Simulation summary

Calculations on fluorite-type yttrium dihydride with r2SCAN yield a states at the Fermi level of 0.22 per eV per atom. Calculations on monoclinic tin vanadium fluoride (Sn2VF6) [C2/m, no. 12] with r2SCAN+U+rVV10 yield an elastic constant (C46) of 4.2 GPa.